DFT results

β-BiAsO₄
functional: r²SCAN
computed bandgap: 3.55 eV